First-principles data

compound; symmetry; case; method; remark; result
layered hexagonal (held flat) AlN with Zn on 8.33% of the cation sites and Zr on 8.33% of the cation sites; -; clamped to the wurtzite phase's (0001) plane at 0% biaxial strain, one quasi-random Al40Zn4Zr4N48 cell; r²SCAN; not checked against measurements; energy relative to the wurtzite film 361.3 meV per formula unit
baddeleyite-type hafnium(IV) oxide; -; (Al_Hf + Ca_Hf) complex, defect charge of -3; r²SCAN; -; "Bader charge of O (mean over 2 atoms 3.1 Å from the defect's centre) -1.31 e; Bader charge of O (one atom 3.2 Å from the defect's centre, the lower in value of 2 sorts there) -1.41 e; Bader charge of O (one atom 3.2 Å from the defect's centre, the higher in value of 2 sorts there) -1.29 e; Bader charge of O (one atom 3.4 Å from the defect's centre) -1.30 e; Bader charge of O (one atom 3.5 Å from the defect's centre) -1.43 e; Bader charge of O (one atom 3.9 Å from the defect's centre, the lower in value of 2 sorts there) -1.41 e"
Rh(c-CCH2CH2CHCHCH2CH2CH)* → Rh* + c-CCH2CH2CHCHCH2CH2CH* on Rh(100); -; -; rev-vdW-DF2; this method missed its lab check; activation barrier from the adsorbed reactant 1.16 eV
α-quartz silicon(IV) oxide; P3221, no. 154; (Sn_Si + Cu_i) complex, most stable configuration of each charge state; HSE06; not checked against measurements; "relaxation volume (charge +2, Fermi level at the valence band top) 10.1 Å³; relaxation volume (charge +2, Fermi level at the conduction band bottom) 43.8 Å³"
exchange reaction Ir(CH3)3F3(g) + Al(CH3)3(g) → Ir(CH3)4F2(g) + Al(CH3)2F(g); -; -; transition-state theory with Eckart tunneling on r2SCAN-D4//ωB97X-D3(BJ); "not checked against measurements; part of the path wasn't followed, so the barrier may be higher; overstated, as the saddle lies below the reactants; the pair may be trapped as a complex; strong spin-orbit coupling is left out"; "log10 of the rate constant in cm³ molecule⁻¹ s⁻¹ (100 °C, high-pressure limit) -9.5; log10 of the rate constant in cm³ molecule⁻¹ s⁻¹ (200 °C, high-pressure limit) -9.5; log10 of the rate constant in cm³ molecule⁻¹ s⁻¹ (300 °C, high-pressure limit) -9.8; log10 of the rate constant in cm³ molecule⁻¹ s⁻¹ (400 °C, high-pressure limit) -10.4"
amorphous Ga2O3 (a-Ga2O3); -; "O atom (neighbours Ga at 1.80 Å (which has 4 O), Ga at 1.84 Å (4 O), Ga at 2.10 Å (5 O); 2.5 Å from the defect) at an O vacancy (charge 0; the missing O was bonded to 4 Ga; nearest metals Ga at 1.2 Å, Ga at 1.7 Å, Ga at 2.2 Å, Ga at 2.5 Å and Ga at 3.5 Å)"; r2SCAN ΔSCF; "not checked against measurements; a learned potential made the glass"; core-level O 1s binding-energy shift (relative to its element's mean in the defect-free film) -0.10 eV
α-aluminum(III) oxide; R-3c, no. 167; Li_Al, overall spin moment 2 μB when the defect charge is +2, 1 μB when it is +1; DD-r2SCAN; -; "mass-weighted displacement ΔQ between the charge states (+2/+1) 1.64 amu^½ Å; largest displacement of an atom between the charge states (+2/+1) 0.17 Å"
first transition state in the aqueous cleavage of the Si-C bond of Si(OH)3-CF3 (a cluster model of a low-k film, as made or after a plasma) by acid hydrolysis with H3O⁺; -; "3 further explicit waters, etchant at 1 mol/L, associative path; at this point: Si-O forms and H transfer"; ωB97M-V/SMD//B3LYP-D4; -; "Si-C Wiberg bond order (bond to the leaving group) 0.66; intrinsic atomic orbital charge on the central Si 1.76 e; intrinsic atomic orbital charge on the leaving C 0.57 e; Si-O Wiberg bond order (forming bond) 0.35"